AgW<sub>5</sub>, thin (010)-oriented layer, approx. thickness: 14 Å, orientation: {100} (parent cubic basis) by HSE12s => E<sub>vac</sub> − E<sub>F</sub> 4.29 eV
FeCrMn<sub>2</sub>Mo<sub>2</sub> (#12) by MGGAC => D(E) averaged from about 0.4 eV below to about 0.4 eV above E<sub>F</sub> 1.187 states/eV per atom